Calculated properties

At the r2SCAN level, silver manganese tin sulfide (Ag2MnSnS4) (#121) (remark: doubtful) shows a hole mass (harmonic mean over directions) of 1.439 m_e.

At the r2SCAN level, Rb3TlSi2Se6 (#1) shows a density of 4.135 g/cm³, a mean distance to the nearest neighbour of 2.613 Å, a lattice constant a of 7.104 Å, a lattice constant b of 7.701 Å, a lattice constant c of 8.963 Å and a mean distance from Tl to its 8 nearest neighbours of 3.531 Å.